| crystal | space group | system | theory | remark | density of states effective mass for electrons m_de with the HSE06 hybrid functional [m₀] |
|---|---|---|---|---|---|
| CdIn4P4S | R3m | - | HSE06 with spin-orbit coupling where it matters, at 300 K | - | 0.10 |
| monoclinic K2Zn2O3 | P2_1/c | - | HSE06 with spin-orbit coupling where it matters, at 300 K | - | 0.31 |
| AgZnGaS3 | Cm | - | HSE06 with spin-orbit coupling where it matters, at 300 K | - | 0.21 |
| trigonal InGeTe3 | P-31m | - | HSE06 with spin-orbit coupling where it matters, at 300 K | - | 0.24 |
| hexagonal FeBrCl | P6_3mc | - | HSE06 with spin-orbit coupling where it matters, at 300 K | without spin-orbit coupling | 9.67 |
| tetragonal K2Zn6O7 | P4_2/mnm | - | HSE06 with spin-orbit coupling where it matters, at 300 K | - | 0.31 |
| tetragonal Si2BP | I-42d | - | HSE06 with spin-orbit coupling where it matters, at 300 K | - | 0.60 |
| rhombohedral InGeSe | R-3m | - | HSE06 with spin-orbit coupling where it matters, at 300 K | - | 0.08 |
| orthorhombic Y3GaO6 | Cmc2_1 | - | HSE06 with spin-orbit coupling where it matters, at 300 K | - | 0.47 |
| monoclinic AgCd2GaTe4 | Cm | - | HSE06 with spin-orbit coupling where it matters, at 300 K | - | 0.09 |
| orthorhombic Nb2AsO6F | Imma | - | HSE06 with spin-orbit coupling where it matters, at 300 K | - | 0.73 |
| trigonal Mo2TeSe3 | P3m1 | - | HSE06 with spin-orbit coupling where it matters, at 300 K | - | 2.29 |
| tetragonal Cu2BeSiTe4 | I-42m | - | HSE06 with spin-orbit coupling where it matters, at 300 K | - | 0.44 |
| tetragonal Ag2MgSnS4 | P-42m | - | HSE06 with spin-orbit coupling where it matters, at 300 K | - | 0.23 |
| CuAl3As2Se2 | P-4m2 | - | HSE06 with spin-orbit coupling where it matters, at 300 K | - | 0.80 |
| anti-bixbyite Zn3N2 | - | - | HSE06 with spin-orbit coupling where it matters, at 300 K | - | 0.09 |
| monoclinic AgZn2GaTe4 | Cm | - | HSE06 with spin-orbit coupling where it matters, at 300 K | - | 0.14 |
| orthorhombic ZnAlAsS | Pmn2_1 | - | HSE06 with spin-orbit coupling where it matters, at 300 K | - | 0.34 |
| monoclinic TlTaCl6 | C2/c | - | HSE06 with spin-orbit coupling where it matters, at 300 K | - | 1.82 |
| HgIn4As4Se | R3m | - | HSE06 with spin-orbit coupling where it matters, at 300 K | - | 0.03 |
| Ge2Te3 | P-1 | carriers: electrons | HSE06 with spin-orbit coupling where it matters, at 300 K | - | 0.93 |
| ZnGaPS | R3m | - | HSE06 with spin-orbit coupling where it matters, at 300 K | - | 0.79 |
| zinc blende AlN | - | carriers: electrons | HSE06 with spin-orbit coupling where it matters, at 300 K | - | 0.77 |
| orthorhombic Ta2AsO6F | Imma | - | HSE06 with spin-orbit coupling where it matters, at 300 K | - | 0.72 |
| tetragonal CuIn3Sb2Te2 | P-4m2 | carriers: electrons | HSE06 with spin-orbit coupling where it matters, at 300 K | - | 0.04 |
| monoclinic CuIn2AsTe2 | Cm | carriers: electrons | HSE06 with spin-orbit coupling where it matters, at 300 K | - | 0.05 |
| triclinic YWN2 | P-1 | carriers: electrons | HSE06 with spin-orbit coupling where it matters, at 300 K | - | 0.73 |
| zinc blende GeSi | - | - | HSE06 with spin-orbit coupling where it matters, at 300 K | - | 1.14 |
| kesterite-type Ag2ZnGeS4 | - | - | HSE06 with spin-orbit coupling where it matters, at 300 K | - | 0.20 |
| BaY2MgO5 | Pnma | carriers: electrons | HSE06 with spin-orbit coupling where it matters, at 300 K | - | 1.96 |
| defect chalcopyrite CdAl2Te4 | I-4 | carriers: electrons | HSE06 with spin-orbit coupling where it matters, at 300 K | - | 0.24 |
| tetragonal Os2Ge3 | P-4c2 | - | HSE06 with spin-orbit coupling where it matters, at 300 K | - | 2.52 |